Q: What does TASK on r2SCAN geometries give for cubic BN (F-43m) doped with C on 6.25% of the B sites (5.3×10²¹ cm⁻³) (neutral impurities periodically arranged on sites of 3m symmetry, undoped crystal's r2SCAN cell dimensions, no spin-orbit interaction) (remark: not checked against measurements; one dopant per cell can't show mixed charge states)?
A: The number of delocalized host-band carriers per dopant atom is 0.00.

Task: estimate the r2SCAN meta-GGA result for InP (F-43m) with Al on 6.25% of the In sites (1.2×10²¹ cm⁻³) (periodic array of neutral dopants, at the undoped r2SCAN+rVV10 lattice, no spin-orbit coupling) (remark: not checked against measurements).
Answer: number of delocalized host-band carriers per dopant atom 0.00

Q: What does HSE06 on r2SCAN geometries give for the P63mc phase of AlN incorporating 1.3×10²¹ Sn atoms per cm³ in place of 2.78% of its Al atoms (periodic charge-neutral doping, pristine r2SCAN lattice constants, SOC not included) (remark: not checked against measurements; one dopant per cell can't show mixed charge states)?
A: The number of delocalized host-band carriers per dopant atom is 0.00.

Task: estimate the TASK on r2SCAN geometries result for Ga-doped InAs (F-43m, 2.8×10²⁰ cm⁻³, 1.56% of In sites substituted) (periodically arranged neutral impurities, cell dimensions from r2SCAN+rVV10 for the undoped crystal, no spin-orbit interaction) (remark: not checked against measurements).
Answer: number of delocalized host-band carriers per dopant atom 0.00

Q: What does LAK on r2SCAN geometries give for germanium-doped anatase TiO₂ (I41/amd), 6.25% Ti-site substitution, 1.8×10²¹ cm⁻³ (periodic charge-neutral doping, pristine r2SCAN lattice constants, SOC not included) (remark: not checked against measurements)?
A: The number of delocalized host-band carriers per dopant atom is 0.00.

Q: What does TASK on r2SCAN geometries give for In2O3 (Ia-3) with Bi on 6.25% of the In sites (1.9×10²¹ cm⁻³) (periodic array of neutral dopants, site beside 6 O, at the undoped r2SCAN lattice, site symmetry -3, no spin-orbit coupling) (remark: not checked against measurements; another form is close in energy, and other methods may prefer it; one dopant per cell can't show mixed charge states)?
A: The number of delocalized host-band carriers per dopant atom is 0.00.

Task: estimate the r2SCAN meta-GGA result for MgZnO₂ (Pmc21) with 6.25% of the Zn sites occupied by Ge (1.3×10²¹ cm⁻³) (ordered alloy host, neutral dopants in a periodic supercell, lattice fixed at undoped r2SCAN values, C_s site, without spin-orbit coupling) (remark: not checked against measurements; another form is close in energy, and other methods may prefer it; one dopant per cell can't show mixed charge states).
Answer: number of delocalized host-band carriers per dopant atom 0.00